At the PBE level, Pb3S2Se (space group C2/m) shows a shortest interatomic distance of 2.987 Å.
At the PBE level, Bi4PO4Cl (space group C2/m) shows a shortest interatomic distance of 2.211 Å.
At the PBEsol level, theta-Al2O3 (space group C2/m) shows a shortest interatomic distance of 1.769 Å.
According to PBEsol, Nb3Mo4 (space group C2/m) has a shortest interatomic distance of 2.705 Å.
At the PBEsol level, Ti2SiGe (space group C2/m) shows a shortest interatomic distance of 2.569 Å.
According to PBEsol, WGeSi (space group Cm) has a shortest interatomic distance of 2.613 Å.
According to PBE, monoclinic In2Ge2O7 has a shortest interatomic distance of 1.744 Å.
According to r2SCAN, Ag2Ni3Sn2 (space group Cm) has a shortest interatomic distance of 2.413 Å.
According to PBEsol, Ga2AlAs3 (space group Cm) has a shortest interatomic distance of 2.458 Å.
According to PBEsol, CoAs2 (space group P21/c) has a shortest interatomic distance of 2.293 Å.
At the PBE level, monoclinic GaAlO3 shows a shortest interatomic distance of 1.853 Å.
According to PBE, M'-YTaO4 (space group P2/c) has a shortest interatomic distance of 1.881 Å.